Simulation summary

DFT (PBEsol) run on monoclinic ZrTaCo2 (P21/m, monoclinic) finished: ρ = 10.95 g cm⁻³, decomposition energy ΔEd (compound minus competing phases) = 16 meV/atom, D(EF) = 0.89 per eV per atom
r2SCAN meta-GGA run on rhombohedral Ti24W32C39 (R3m, rhombohedral) finished: average volume per atom = 11.3 Å^3/atom
r2SCAN meta-GGA run on tetragonal FePd5As (P4/mmm, tetragonal) finished: K0 = 172 GPa
r2SCAN+rVV10 run on In2SnO4 (P21/c) finished: ρ = 6.56 g cm⁻³, decomposition energy ΔEd (compound minus competing phases) = 43 meV/atom, atomisation energy per atom = 4.62 eV per atom
r2SCAN meta-GGA run on orthorhombic AlTe2I (I212121, orthorhombic), (001) slab finished: surface energy per unit area = 0.04 J/m2
r2SCAN meta-GGA run on monoclinic Y2CoTi2N5 (C2/m, monoclinic) finished: ρ = 5.78 g cm⁻³, decomposition energy ΔEd (compound minus competing phases) = 123 meV/atom, atomisation energy per atom = 6.10 eV per atom, D(EF) = 0.09 per eV per atom
r2SCAN+rVV10 run on Pb2TiO5 (P1) finished: ρ = 8.64 g cm⁻³, decomposition energy ΔEd (compound minus competing phases) = 43 meV/atom, atomisation energy per atom = 5.14 eV per atom, D(EF) = 0.03 per eV per atom
r2SCAN meta-GGA run on cubic BaI2 (Fm-3m, cubic) finished: shear modulus G = 8 GPa, E = 21 GPa
HSE06 hybrid DFT run on monoclinic Au3GaO4 (C2, monoclinic) finished: calculated minimum direct band gap = 1.86 eV
r2SCAN meta-GGA run on FeCo5Ga6 (Immm) finished: ρ = 9.05 g cm⁻³, decomposition energy ΔEd (compound minus competing phases) = 73 meV/atom, atomisation energy per atom = 3.92 eV per atom, D(EF) = 0.30 per eV per atom
r2SCAN meta-GGA run on orthorhombic Cr6B (Cmcm, orthorhombic) finished: largest local moment = 2.30 μ_B, magnetic polarization J = 0.00 T, abs((N_↑ − N_↓)/(N_↑ + N_↓)) at EF = 0.00 %, magnetic energy difference ΔE = E_other − EFM (lowest-energy other order) = -165 meV per magnetic atom
r2SCAN+rVV10 run on monoclinic Cs2SrCdI6 (P21/c, monoclinic), (010) slab, differently terminated finished: surface energy per unit area = 0.30 J/m2